First-principles data

Task: estimate the PET-OMat-S (machine-learned potential) result for NiAg₅ in Cmmm.
Answer: Voigt–Reuss–Hill shear modulus 27.07 GPa, E_Hill 74.51 GPa, Hill-averaged Poisson ratio 0.376, polycrystalline longitudinal elastic wave velocity vl 3.695 km s⁻¹, polycrystalline transverse sound velocity 1.647 km s⁻¹ and Debye temperature (elastic) 216.9 K

Task: estimate the EAM (force field) result for Fe₇Pd in I4/mmm.
Answer: Voigt–Reuss–Hill shear modulus 75.23 GPa, E_Hill 197.7 GPa, single-crystal elastic constant C11 304.7 GPa, single-crystal elastic constant C12 80.73 GPa, single-crystal elastic constant C13 148.3 GPa and single-crystal elastic constant C33 226.5 GPa

Task: estimate the PET-OMat-S (machine-learned potential) result for SrCuNiP₂ in C2.
Answer: Voigt–Reuss–Hill shear modulus 58.74 GPa, E_Hill 144.2 GPa, maximum phonon frequency at Γ (simulation cell) 318.8 1/cm, total-energy difference E − E(ordered I4̄m2) -7.250 meV atom⁻¹, Hill-averaged Poisson ratio 0.227 and polycrystalline longitudinal elastic wave velocity vl 5.439 km s⁻¹

Q: What does MACE-MPA-0 (machine-learned potential) give for Zr₂Nb₂Cr₆CoNi in P2/m?
A: The Voigt–Reuss–Hill shear modulus is 66.11 GPa, the E_Hill is 177.8 GPa, the Hill-averaged Poisson ratio is 0.345, the polycrystalline longitudinal elastic wave velocity vl is 6.023 km s⁻¹, the polycrystalline transverse sound velocity is 2.930 km s⁻¹ and the Debye temperature (elastic) is 403.4 K.

Q: What does r2SCAN+rVV10 give for ZrS2 in R-3m?
A: The Voigt–Reuss–Hill shear modulus is 21.75 GPa, the E_Hill is 54.67 GPa, the single-crystal elastic constant C11 is 140.9 GPa, the single-crystal elastic constant C12 is 29.41 GPa and the single-crystal elastic constant C13 is 9.67 GPa.

Task: estimate the DFT (r2SCAN) result for CsVN2 in Fd-3m.
Answer: Voigt–Reuss–Hill shear modulus 49.68 GPa, E_Hill 130.4 GPa, single-crystal elastic constant C11 160.8 GPa, single-crystal elastic constant C12 92.84 GPa and single-crystal elastic constant C44 64.06 GPa

Q: What does DFT (PBEsol) give for LiAgSO4 in I-4?
A: The Voigt–Reuss–Hill shear modulus is 11.61 GPa, the E_Hill is 32.28 GPa, the single-crystal elastic constant C11 is 65.12 GPa, the single-crystal elastic constant C12 is 37.10 GPa and the single-crystal elastic constant C13 is 44.94 GPa.

Task: estimate the PET-OMAD-S (machine-learned potential) result for Zn₃N₂ in P6₃/mmc.
Answer: Voigt–Reuss–Hill shear modulus 59.46 GPa, E_Hill 157.2 GPa, single-crystal elastic constant C11 241.3 GPa, single-crystal elastic constant C12 133.4 GPa, single-crystal elastic constant C13 85.79 GPa and single-crystal elastic constant C33 236.7 GPa